Calculated properties

AuRh2NiSc4 in R-3m was studied in r2SCAN meta-GGA, where its spectral reflectance R(λ) at 450 nm equals 30 %, its spectral reflectance R(λ) at 550 nm equals 36 %, its spectral reflectance R(λ) at 633 nm equals 50 % and its spectral reflectance R(λ) at 650 nm equals 52 %.